ωB97M-V//ωB97X-D3(BJ) run on dissociative electron ionisation of an isolated GeFI2 molecule into GeI2⁺, atomic fluorine and 2 outgoing electrons (remark: not checked against measurements) finished: thermochemical threshold at 0 K = 12.41 eV
optB88-vdW//rev-vdW-DF2 run on dissociation of Al(N(CH3)2)F* into AlF* and N(CH3)2* on Al-terminated γ-TiAl(110) (remark: this method puts whole depositions too far uphill) finished: ΔE of reaction with adsorbates at infinite separation = 0.43 eV
LAK on r2SCAN geometries run on amorphous indium gallium zinc oxide with an atomic ratio of In:Ga:Zn = 2:1:2, nearest metal to an H on metal at an O vacancy holding one H (charge +1) (remark: such values missed their lab check; a learned potential made the glass; some sites include a lasting rearrangement of the glass) finished: arithmetic mean of the unsigned ⁶⁷Zn quadrupole couplings C_Q (eQV_zz/h) at 4 such zinc sites = 22.4 MHz, smallest absolute ⁶⁷Zn quadrupole coupling constant C_Q among 4 sites occupied by Zn = 16.3 MHz, max abs(C_Q) of ⁶⁷Zn over 4 sites where the atom is Zn = 28.4 MHz, 1σ spread in the magnitude of C_Q(⁶⁷Zn) across 4 Zn sites = 5.0 MHz
vdW-DF2 run on BuPO3H2 adsorbed on bare Cu(111), coverage 0.67 per nm², intact finished: minimum O-Cu distance between adsorbate O and surface Cu = 2.19 Å
HSE06-D3(BJ)//r2SCAN+rVV10 run on amorphous SiO2 with 4.1 OH per nm², HfCl4 adsorbed on a full inhibitor layer of trimethoxy(propyl)silane (bound by Si(nPr)(OMe)3 + H* → SiC5H13O2* + CH4O; 2.8 per nm²), 1.45 nm² cell (remark: not checked against measurements; one patch of a glass that a learned potential made; the slab has a lower form) finished: non-dissociative adsorption energy (negative if bound) = -0.94 eV
DFT (PBEsol) run on monoclinic P21/c HfO2 with 3.12% cation-site Mg doping and 1.56% of O sites vacant for charge compensation, in-plane lattice fixed to the polar phase's (111) plane at +1% biaxial strain, most stable orientation of this phase, one Hf31MgO63 special quasirandom structure (remark: not checked against measurements) finished: calculated bandgap energy (counting any defect levels) = 3.8 eV
PBEsol + Boltzmann transport with a constant relaxation time run on Hf2Co (#227), r²SCAN geometry (remark: the same calculation in r2SCAN missed its lab check on Hall coefficients for a constant mean free path) finished: ordinary RH (295 K, B → 0) = -0.372 ×10⁻¹⁰ m³/C
DFT (r2SCAN) run on amorphous InGaZnO4, Ga atom (neighbours O at 1.89, 1.97, 1.98 and 2.04 Å; H at 1.57 Å; nearest metal Zn at 2.67 Å; 1.57 Å from the defect) at interstitial H (charge -1; as H on metal; nearest metals Ga at 1.6 Å, In at 2.5 Å, In at 2.8 Å, In at 3.1 Å and Ga at 3.2 Å) (remark: not checked against measurements; a learned potential made the glass; usually not the lowest form at this charge; without the cell's charged background, about 0.2 eV higher per unit of positive charge; with the core hole its sign may differ) finished: initial-state chemical shift of the Ga 1s binding energy from its mean in the defect-free film = -0.13 eV, Ga 1s BE shift (initial state only, same atom, defective minus pristine) = -0.25 eV
LDA on r2SCAN+rVV10 geometries run on unsupported 6-cation-layer HfO2 (100) slab cleaved from the monoclinic P21/c phase, HCl adsorbed on both faces, 1 per 27 Å² on each (remark: not checked against measurements; sensitive to the arrangement of H) finished: abs(E_vac(top face) − E_vac(bottom face)) = 0.01 eV
r2SCAN+rVV10 run on polar orthorhombic (Pca21) Hf0.5Zr0.5O2 with Pb on 3.12% of the cation sites and compensating vacancies on 1.56% of the O sites, stress-free, one quasi-random Zr16Hf15PbO63 cell finished: Q_Bader(Pb), mean = 1.36 e, Q_Bader(Hf), mean = 2.73 e, Q_Bader(Zr), mean = 2.69 e, Q_Bader(O), mean = -1.35 e
ωB97M-V//r2SCAN+rVV10 run on AlMe2(OiPr) adsorbed on bare AlN(10-10), coverage 0.59 per nm², reacted: split into AlC4H10O (on Al and N) and CH3 (on Al), 1 Al-C bond opened (remark: not checked against measurements; counts from the monomer, though the vapour can be largely dimers; other products may be lower) finished: energy of reactive adsorption from the gas phase, negative for exothermic adsorption = -4.67 eV
DFT (r2SCAN) run on an O vacancy near the interface of Al2O3 on 4H-SiC(0001), 3.4 Å into the amorphous Al2O3 from interface 1, the Si face, (0001), of 4H-SiC against Al2O3, at a site bonded to 3 Al (remark: one site in one model; includes a wider rearrangement of the stack; not converged with the cell's size; a lower structure may be missing; the same calculation in HSE06 missed its lab check) finished: effective correlation energy U for defect charge q = +1 = -1.72 eV